Computed values

At the hybrid DFT (HSE06) level, Lu on Hf's site next to W on Hf's site in monoclinic HfO2 in P21/c (in its lowest form at each charge) (remark: not checked against measurements) shows a formation energy relative to the unstrained crystal at -1.5% hydrostatic volume strain, charge +1, Fermi energy at the valence band edge of -24 meV, a formation energy relative to the unstrained crystal at +1.5% hydrostatic volume strain, charge +1, Fermi energy at the valence band edge of -6 meV, a formation enthalpy change of the defect in charge state +1 with -2% equibiaxial strain in the (001) plane, Fermi energy at the valence-band edge of -147 meV, a formation enthalpy change of the defect in charge state +1 with +2% equibiaxial strain in the (001) plane, Fermi energy at the valence-band edge of 3 meV, a change in defect formation energy at -1% strain under uniaxial stress along [100], charge state +1, Fermi level at the VBM of -35 meV and a change in defect formation energy at +1% strain under uniaxial stress along [100], charge state +1, Fermi level at the VBM of 29 meV. According to ωB97M-V//ωB97X-D3(BJ), gaseous LaH(iPr)2 (name: hydridodiisopropyllanthanum) has a cation energy change on optimisation from the neutral molecule's geometry of -0.80 eV and an anion energy change on relaxation from the neutral geometry (with rearrangement) of -0.18 eV. According to DFT (r2SCAN), P21/c-phase ZrO2 with 6.25% of the cation sites taken by Ta and 3.12% of the anion sites taken by N (zero stress, one Zr30Ta2O62N2 special quasirandom structure (SQS)) (remark: not checked against measurements) has a ΔE vs. Pca2_1 of -56.7 meV per formula unit. According to r2SCAN on r2SCAN+rVV10 geometries, an O atom (in C5H7O2, which has no bond to the surface; bonded to C; accepting 3 H bonds from N; one of 2 alike) of reacted acetylacetone (enol) (split into C5H7O2 (with no bond to the surface) and H (on N)) on β-Si3N4(10-10) surface with 4.5 NH2 and 4.5 NH groups per nm² (surface coverage 0.76 nm⁻²) (remark: other products may be lower) has a ground-state Bader charge of O of -1.23 e, a Q_Bader of O (final state, incl. core-hole charge) of -0.73 e, a core-hole-induced increase in the adsorbate's Bader electron count (overestimates CT) of 0.11 and a CLS_max − CLS_min for O 1s over like atoms (initial state) of 0.09 eV. At the r2SCAN+rVV10 level, Ta(NtBu)(NEt2)3 adsorbed on hydroxylated bixbyite In2O3(111), with 3.4 bridging OH per nm² (0.56 intact molecules per nm²) shows a closest H···N hydrogen-bonding contact, surface O-H as donor of 2.14 Å and a largest Δd(Ta-N) on adsorption of 0.019 Å. According to rev-vdW-DF2, the reaction AlH3(N(CH3)3)* → AlH2(N(CH3)3)* + H* on Al-terminated Al3Ta(110) precovered with 8.6 CH3O per nm² (lateral cell area: 1.4 nm²) (remark: this method missed its lab check on clean surfaces' barriers; the layer has a lower arrangement that the search missed; the surface itself rearranges; the layer rearranges into a higher form than its reference, and a lower one may exist; any barrier to entering the layer is left out; only an estimate, as no saddle converged) has a transition-state energy referenced to the vapor-phase reactant of 0.16 eV. At the DFT (r2SCAN) level, an O atom (neighbours Ga at 1.77 Å (which has 4 O), Ga at 1.85 Å (3 O), Zn at 2.20 Å (5 O); 3.14 Å from the defect) at an O vacancy (charge 0; the missing O was bonded to 2 Ga and 2 Zn; nearest metals Ga at 1.6 Å, Ga at 1.8 Å, Zn at 2.5 Å, Zn at 2.6 Å and Zn at 2.8 Å) in gallium zinc oxide (amorphous, 2 Ga per 1 Zn) (remark: such values missed their lab check; a learned potential made the glass) shows a ¹⁷O quadrupolar coupling constant C_Q of -5.72 MHz and a quadrupolar asymmetry of 0.42. At the PBEsol ΔSCF on r2SCAN+rVV10 geometries level, a Ga atom (bonded to 3 C, and to O of the surface) of intact adsorbed GaEt3 on bare MgO (100) substrate (surface coverage 0.71 nm⁻²) (remark: not checked against measurements) shows a Ga 2p3/2 chemical shift relative to Ga bonded to 3 C in gaseous triethylgallium of -2.09 eV. According to optB88-vdW//rev-vdW-DF2, CH4 adsorbed on the Si/Ti-terminated Ti5Si3(0001) surface (remark: the same calculation in rev-vdW-DF2 missed its lab check on binding energies; the program warned about an electronic state) has a harmonic-oscillator adsorption free energy at 10 Pa, 200 °C of 0.70 eV, a harmonic-oscillator adsorption free energy at 10 Pa, 300 °C of 0.88 eV and a harmonic-oscillator adsorption free energy at 10 Pa, 400 °C of 1.06 eV. According to DFT-PBEsol, diffusion of the interstitial C along the coincidence interface of IrAl(110) with Ta-terminated WC-type TaN(0001) (matched at 9:16 surface cells, rotated by 5.9°, TaN strained by -0.4% and -4.2%) (remark: the same calculation in r2SCAN missed its lab check; an idealized interface) has a ΔEm ([001]) of 2.45 eV, a ΔEm ([1-10]) of 2.45 eV, a minimum migration barrier over directions, relative to the bulk value of 2.23 eV and a migration barrier in the easiest direction minus the bulk's, plus the segregation energy of -1.81 eV. According to PBEsol on r2SCAN geometries, Cd diffusing by the vacancy mechanism in TiAl3 in I4/mmm, no. 139 (Al sublattice, paired with V_Al, rich limits at the elemental references or the onset of spontaneous vacancy formation, other compounds not considered) (remark: the same calculation in r2SCAN missed its lab check; an upper bound; diffusion in real samples may be far faster) has a Q with thermal equilibrium vacancies (Ti-rich limit) of 2.68 eV and a Q with thermal equilibrium vacancies (Al-rich limit) of 3.22 eV. At the hybrid DFT (HSE06) level, C at the O position neighboring Ga at the Al position in α-Al2O3 (charge +3, spin 1/2, about C1 symmetry, nucleus: C with 2 O at 1.40 to 1.42 Å, 1 Ga at 2.12 Å and 1 Al at 2.16 Å, part of the defect and with the most spin) shows a smallest-magnitude principal value of the ¹³C hyperfine tensor of 24.7 MHz, a ¹³C hyperfine principal value A2 (intermediate in magnitude) of 27.7 MHz, an A(¹³C) principal value (largest in magnitude) of 233 MHz and a core contribution to A_iso(¹³C) of -78.4 MHz. According to r2SCAN+rVV10, the reaction Ga* + 3 F* + 2 C2H6(g) → GaF(C2H5)2(g) + 2 HF(g) at the added Ga atom (originally bonded to 6 F) on GaF3(01-12) with one added GaF3 unit (A = 2.01 nm² per surface cell) (remark: this method missed its lab check on which materials etch) has a net reaction energy per atom removed of 4.75 eV. According to harmonic transition-state theory on RPBE//rev-vdW-DF2, Si3H8(ads) → SiH3SiH2(ads) + SiH3(ads) on NiSi2(111) (Si termination, Si precoverage 15.6 nm⁻²) (lateral cell area: 1.15 nm²) has a log10 of the reaction probability per incident gas molecule at 300 °C of -18.6. At the r2SCAN with HSE06 band edges level, C at the O position in Dy2O3 in Ia-3, no. 206 (remark: a further charge may be stable) shows an upper limit of the stable charge-state range of 6 e. At the LC-ωPBE-D3(BJ)/SMD//B3LYP-D4 level, the aqueous oxidation of the Si-Ge bond of SiH2-Ge on an edge of a ten-atom cage cut from silicon and capped with H, as on a (100) face, with Si elsewhere (a cluster model of SiGe) by H2O2 (3 extra explicit H2O, [etchant] = 1 M, multistep oxidation pathway) (remark: this method missed its lab check; the change with temperature is unreliable; ωB97M-V's barriers for Ge and SiGe are far above those from measured etch rates) shows a decadic logarithm of the Eyring–Polanyi rate per bond in s⁻¹ at 80 °C with etchant at 1 mol dm⁻³ of -8.1. According to B3LYP-D4/C-PCM, the second intermediate in the aqueous cleavage of the Si-Si bond of SiF3-Si(GeH3)3 (a cluster model of SiGe) by water (3 further explicit waters, in pure water, associative path; at this point: with the bond broken and a new group on the center) has a r(Si–Si_leaving) of 4.206 Å, an interatomic distance between Si and O in the new bond of 1.590 Å and a ∠(new ligand–central atom–leaving group) of 79 degrees. According to DFT (r2SCAN), 2 H added to a regular Si-Si bond near the interface of SiO2 on Si-strained Si0.75Ge0.25(001) (distance from interface 1 into the Si0.75Ge0.25: 1.5 Å) (remark: one site in one model; includes a wider rearrangement of the stack; its depth differs with its charge; not checked against measurements) has a binding energy of 2 H relative to free atoms (positive = bound), in charge state 0 before and after of 4.07 eV, a binding energy w.r.t. 2 gas-phase H atoms (positive when bound), Fermi level at the valence band edge of Si0.75Ge0.25 of 4.07 eV, an Eb relative to 2 isolated H atoms (Eb > 0 if bound), EF at midgap of Si0.75Ge0.25 of 4.07 eV and a binding energy relative to 2 free H atoms (positive if bound), Fermi level at the CBM of Si0.75Ge0.25 of 4.07 eV. At the ωB97M-V//ωB97X-D3(BJ) level, the gas-phase protolysis HfI4 + CH3CH(CH3)OH → Hf(CH3CH(CH3)O)I3 + HI (remark: this method missed its lab check on activation energies) shows an enthalpy of activation at 298 K (singlet pathway, from separated reactants) of -8.7 kJ/mol. According to RPBE//r2SCAN+rVV10, the etch step (*Ge)2(*SiF)SiF + F(g) → Si-F-Si, with the radical bridging the two atoms whose bond has parted (F• breaking the Si-Si dimer bond; Ge in place of two of the site's Si neighbours) on Si(100)-(2×1), with one F on each dimer atom (1.18 nm² cell) (remark: not checked against measurements; its electronic state is in doubt) has a ΔE from the separated reactants to the product of -3.26 eV. At the DFT (r2SCAN) level, Cd at the Ga position neighboring Si at the Ga position in GaP (charge 0, Cs symmetry, local vibrational mode: the highest of 3, mainly a stretch of P-Si) shows a harmonic wavenumber ν̃ of 478 cm⁻¹, an ω_harm (64-site cell, 1 k-point) of 476 cm⁻¹ and an ω_harm (defect ²⁸Si → ³⁰Si) of 469 cm⁻¹. At the rev-vdW-DF2 level, the reaction H2* + Cl* → HCl* + H* on Si-terminated PtSi(011) (axes b < a < c) precovered with 6.3 Cl per nm² (lateral cell area: 1.58 nm²) (remark: this method missed its lab check on clean surfaces' barriers) shows a transition-state destabilisation relative to the clean surface, both energies referenced to the gas (positive = less stable) of 1.01 eV. According to r2SCAN ΔSCF on r2SCAN+rVV10 geometries, a C atom (bonded to 3 H and O; one of 4 alike) of intact adsorbed Hf(OMe)4 on amorphous SiO2 with a surface fluorine density of 4.1 nm⁻² (surface coverage 0.69 nm⁻²) (remark: its lab check passed, but had no case like this; one small patch, and a learned potential made the glass; the surface is metastable, as it has a lower form; at best metastable, as a reacted form is lower) has a C 1s core-level binding energy (CLBE, from the surface's pre-adsorption vacuum level, aligned to one measured peak) of 292.36 eV. At the rev-vdW-DF2 level, MoH2Cp2 adsorbed on Mo(110) precovered with 6.8 O per nm² (lateral cell area: 1.75 nm²) (remark: this method missed its lab check on clean surfaces; an adsorbate's ring lies on the surface, and has nearly left its metal) shows a ΔE_ads (negative for stable adsorption) of -3.95 eV. At the DFT (r2SCAN) level, interstitial-type Cu defect near the boundary of non-crystalline Al2O3 on non-crystalline InGa3Zn2O8 (z = 1.0 Å into a-InGa3Zn2O8 (z = 0 at interface 2), nearest bonded atoms 4 O at q = +3 and 2 O at q = +1) (remark: one site in one model; includes a wider rearrangement of the stack; the defect moves or rebonds away from this site; not converged with the cell's size) shows a U_eff (q = +2) of 1.56 eV. According to HSE06 on r2SCAN geometries, an H atom (neighbours Zn at 1.71 Å (which has 3 O), Zn at 1.76 Å (3 O); nearest O at 2.82 and 2.90 Å) at an O vacancy holding one H (charge 0; as H on metal; the missing O was bonded to 1 Ga and 2 Zn; nearest metals Ga at 1.9 Å, Zn at 1.9 Å, Zn at 2.2 Å, Zn at 3.4 Å and Ga at 3.8 Å) in amorphous InGaZnO4 (remark: not checked against measurements; a learned potential made the glass; it may ionize in a larger cell; this form is never the stable one in HSE06) has an A_iso(¹H) of 89 MHz, a principal hyperfine parameter Aii of ¹H (smallest in magnitude) of 83.0 MHz, a ¹H hyperfine coupling tensor principal component (intermediate in magnitude) of 84.0 MHz and a principal value of A(¹H) with the largest magnitude of 100 MHz. At the LAK with a full core hole on r2SCAN geometries level, an O atom (neighbours Ga at 1.81 Å (which has 4 O), Ga at 1.84 Å (4 O), Zn at 2.16 Å (4 O)) in gallium zinc oxide (amorphous, 1 Ga per 1 Zn) (defect-free, melt-quenched sample 1, broadened by 1 eV, energy scale aligned to the experimental peak of ZnO) (remark: such values missed their lab check; a learned potential made the glass) shows a photon energy at which the O K-edge absorption cross section first reaches 0.25 Mb of 532.10 eV, an O K-edge absorption centroid position in the 528–548 eV window of 538.61 eV, a 1st peak energy in O K-XANES (of 4 peaks) of 534.9 eV, a position of the 2nd of 4 oxygen K-edge absorption peaks of 536.9 eV, a photon energy at the 3rd of 4 O K-edge absorption maxima of 544.7 eV and a 4th peak energy in O K-XANES (of 4 peaks) of 546.9 eV. At the rev-vdW-DF2//r2SCAN+rVV10 level, the reaction Sc* + 3 F* + CH3OH(g) → Sc vacancy + ScF2(OCH3)(g) + HF(g) at a top Sc atom (originally bonded to 6 F) on hexacoordinate site on the (100) face of ScF3 (A = 1.62 nm² per surface cell) (remark: r2SCAN+rVV10 missed its lab check on which materials etch; includes a rearrangement of the surface; the vacancy's form may be peculiar to r2SCAN+rVV10) shows a net reaction energy per atom removed of 4.81 eV. According to HSE06 on r2SCAN+rVV10 geometries, (Ga, W) co-doped TiO2 in the α-PbO2 structure (2 Ga and 1 W on Ti sites per 16 f.u.) (lowest-energy configuration found, zero stress, space group P1) (remark: not checked against measurements; the α-PbO2-type cell's phonons weren't tested) has a calculated VBM–CBM gap of 4.08 eV. According to HISS, an O-vacancy defect with NH added, near the a-Al2O3/a-SiO2 heterointerface (distance from interface 1 into the amorphous Al2O3: 1.2 Å) (remark: one site in one model; the glass itself may hold the carrier; the passivant doesn't stay bonded at the defect; the same calculation in HSE06 missed its lab check) has a thermodynamic charge-state transition energy (+3/+2) measured from the valence band top of amorphous Al2O3 of 0.84 eV. According to hybrid DFT (HSE06), N at the O position neighboring N at the O position in A-type La2O3 (charge -1, spin 1/2, on the O site with 6 La at a mean 2.73 Å and the O site with 4 La at a mean 2.39 Å, about Cs symmetry, nucleus: La with 2 N at 2.34 to 2.78 Å and 5 O at 2.37 to 2.83 Å, 2.78 Å from the atom with the most spin, mean of 2 alike) (remark: this charge is never the stable one; the isotropic part lacks core polarization) has an A_iso(¹³⁹La) of -3.39 MHz and an anisotropic ¹³⁹La hyperfine coupling constant b (A∥ = a + 2b) of 9.51 MHz. At the DFT (LDA) level, Sr-doped polar orthorhombic Hf0.5Zr0.5O2 (Pca2₁) with Sr on 3.12% of cation sites and charge-compensating vacancies on 1.56% of O sites ((111)-oriented film at -1% epitaxial strain, biaxial, one Zr16Hf15SrO63 special quasirandom structure, uniform switching in which polar layers become spacers and vice versa) (remark: the same calculation in r2SCAN+rVV10 missed its lab check; real films switch at far lower fields) shows an Ec (intrinsic, max. path slope, forward) of 10.1 MV/cm and an Ec (intrinsic, max. path slope, backward) of 7.9 MV/cm.